Simulation summary

According to DFT (PBE), B substituting for C (next to 2 Hf and 4 Ta) in Hf3Ta2C5 (space group Immm) (10% B) has a density of electronic states g(E) within roughly 0.4 eV on either side of the Fermi level of 0.228 states/eV per atom. According to DFT (PBE), CaBe<sub>2</sub>Ge<sub>2</sub> (space group P4/nmm, no. 129) has a density of electronic states g(E) within roughly 0.4 eV on either side of the Fermi level of 0.147 states/eV per atom.